Computed values

1. 2H-aluminium nitride, S at the N position complexed with C at the N position, charge +1, spin 1/2, about Cs symmetry, nucleus: Al with 2 N at 1.84 Å, 1 C at 1.94 Å and 1 S at 2.30 Å, 1.94 Å from the atom with the most spin: DFT-HSE06 ²⁷Al C_Q 18.8 MHz, quadrupolar asymmetry parameter η_Q 0.16, Voronoi spin population of the atom 0.038 electrons, local s-channel spin population (PAW-sphere projection) 0.005 electrons, site-projected net spin of p character (PAW sphere) 0.016 electrons, integrated d spin density inside the atomic PAW sphere 0.009 electrons
2. beta-gallium sesquioxide, Ti at the Ga position complexed with Al at the Ga position, charge 0, spin 1/2, on the Ga site with 6 O at a mean 2.00 Å and the Ga site with 6 O at a mean 2.00 Å, about C1 symmetry, nucleus: Al with 6 O at 1.87 to 2.00 Å, part of the defect, 3.04 Å from the atom with the most spin: r2SCAN on HSE06 geometries ²⁷Al C_Q -1.72 MHz, Voronoi spin population of the atom 0.005 electrons
3. corundum (aluminum(III) oxide), Ru interstitial defect, charge -1, spin 1/2, about C1 symmetry, nucleus: Al with 4 O at 1.78 to 2.00 Å and 1 Ru at 2.28 Å, 2.28 Å from the atom with the most spin: r2SCAN on HSE06 geometries (remark: this charge is never the stable one) ²⁷Al C_Q -10.6 MHz, Voronoi spin population of the atom -0.010 electrons
4. monoclinic zirconium(IV) oxide in P21/c, N at the O position complexed with Al at the Zr position, charge -1, spin 1/2, on the O site with 3 Zr at a mean 2.09 Å, about C1 symmetry, nucleus: Al with 5 O at 1.86 to 2.10 Å and 1 N at 2.00 Å, part of the defect, 2.0 Å from the atom with the most spin: DD-PBE0 on HSE06 geometries (remark: this charge is never the stable one) ²⁷Al C_Q 4.15 MHz, Voronoi spin population of the atom -0.004 electrons
5. low quartz (silicon(IV) oxide), Ga at the Si position complexed with Al at the Si position, charge -1, spin 1/2, about C1 symmetry, nucleus: Al with 4 O at 1.70 to 1.82 Å, part of the defect, 1.82 Å from the atom with the most spin: DFT-HSE06 ²⁷Al C_Q 11.9 MHz, quadrupolar asymmetry parameter η_Q 0.29, Voronoi spin population of the atom -0.006 electrons, local s-channel spin population (PAW-sphere projection) -0.003 electrons, site-projected net spin of p character (PAW sphere) -0.006 electrons, integrated d spin density inside the atomic PAW sphere -0.001 electrons